First-principles data

Calculations on Ti-site Au in amorphous Ti38B25N37 (arithmetic mean over sites) with r²SCAN (remark: a learned potential made the glass) yield a Bader charge of Au of -0.29 e, a Bader volume of Au of 20.3 Å³, a magnetic moment of Au of 0 μB and a distance from Au to its nearest atom of 2.08 Å.
With r²SCAN, we obtain for gold interstitial in amorphous HfO2 (charge state +2, ground-state site in each structural model, averaged over models) (remark: a learned potential made the glass) a Bader charge of Au of 0.79 e and a net spin moment of 1 μB.
Calculations on decohesion at a (100) layer of gold atoms substituting for molybdenum in Mo in Im-3m, No. 229 (Au at the cleaved surface after relaxation, Au areal density 2.52 nm⁻², i.e. 1 per 4 in-plane primitive cells, uncharged cell, interlayer spacing 1.58 Å at the cut) with r²SCAN (remark: r2SCAN probably overstates the clean faces' magnetism) yield a Bader charge of Au of -0.90 e, a shortest Au-Mo distance of 2.771 Å and a height of Au above the outermost host atom of 0.25 Å.